Simulation summary

Within DFT-HSE06, phosphorus incorporated on the silicon sublattice adjacent to vanadium incorporated on the silicon sublattice in 4H-silicon carbide (4H polytype, charge +1, spin 1/2, on the quasi-cubic site of Si and the quasi-cubic site of Si, about C1 symmetry, nucleus: Si with 4 C at 1.87 to 1.89 Å, 3.15 Å from the atom with the most spin) (remark: the isotropic part lacks core polarization) is found to have a principal ²⁹Si hyperfine value (smallest in size) of -25.9 MHz, a principal ²⁹Si hyperfine value (middle in size) of -26.2 MHz and a principal ²⁹Si hyperfine value (largest in size) of -31.7 MHz.